DFT results

When aqueous [Co(C3H4N2)2(H2O)4]²⁺ (octahedral, quartet, ligand bound by 2 ring N, protonated at ring N ×2; ligand, in any protonation state: imidazole) is calculated with ωB97M-V/SMD//B3LYP-D4 with no outer waters, the Wiberg bond order from Co to the ligand's ring N is 0.23, the lowest Wiberg bond order from Co to water is 0.13 and the highest Wiberg bond order from Co to water is 0.15.